Computed values

With LDA, we obtain for Os2O2Br3Cl (C2) an E_f of -1.07 eV atom⁻¹.
Calculations on a Pd_Ag center in trigonal AuAgF6 (P312) (1 in 6) with HSE (remark: doubtful: the cell isn't fully relaxed) yield a calculated largest spacing between adjacent energy levels near the Fermi level of 0.770 eV, a calculated energy of the lowest unoccupied state relative to the highest occupied state of 0.025 eV, a net magnetic moment of the simulation cell (spin only) of 3 μB and a highest spin moment of any atom of 0.630 μB.
Calculations on orthorhombic EuIrSn2 (Cmcm) with r²SCAN yield an E_f of -0.67 eV atom⁻¹.
With r²SCAN, we obtain for a Ba_Sr center in tetragonal Sr2CaInN (P4/mmm) (1 in 12) an electronic density of states near the Fermi level (within about 0.4 eV) of 0.806 states/eV per atom.
With r2SCAN+rVV10, we obtain for a (11-20)-oriented surface of trigonal WMoCrC3 (P3m1) (4.3 Å film) an electronic density of states near the Fermi level (within about 0.2 eV) of 0.690 states/eV per atom.
With r²SCAN, we obtain for a neutral V_Pd center in tetragonal Cs2PdHgBr6 (I4/mmm) (40-atom cell) an average outward movement of the atoms coordinating the defect site of 0.635 Å and a greatest distance moved by any host atom of 0.635 Å.
Calculations on a P_S center (site 1 of 3) in a sheet of InAlS3 (1 in 24) with HSE (remark: doubtful) yield an electron affinity of 5.19 eV.
Calculations on a (001)-oriented slab of ZrIr4Sn6 (about 10 Å thick (on the ordered crystal's own axes)) with OFR2 yield an electron work function of 4.56 eV.
With GGA-PBEsol, we obtain for a Mg_Sn center in monoclinic In4Sn (C2/m) (1 in 6) an average distance from the dopant site to its 8 nearest neighbors of 3.075 Å and a lattice volume change on a per-atom basis of -0.871 %.
With LDA, we obtain for a (110)-oriented surface of orthorhombic Ba4AsSe2 (Cmcm) (8.7 Å film) (remark: doubtful: the gap is so narrow that the bands may be crossed or inverted) a calculated bandgap energy of 0.10 eV.
With r²SCAN, we obtain for a neutral Sn_Ir center in tetragonal Sr3Ir4Sn4 (I-42m) (33-atom cell) an average outward movement of the atoms coordinating the defect site of 0.133 Å and a greatest distance moved by any host atom of 0.303 Å.
With GGA-PBEsol, we obtain for Y2FeCo3 (P63/mmc) a magnetization M of 0.74 μB per atom.